DFT results

At the PET-MAD-S 1.6+D3(BJ) (machine-learned potential) level, C₁₈H₁₄O₂S₂ (space group #2) (at 2 GPa) shows a softest optical mode frequency at q = 0 (negative if unstable) of 62.68 1/cm.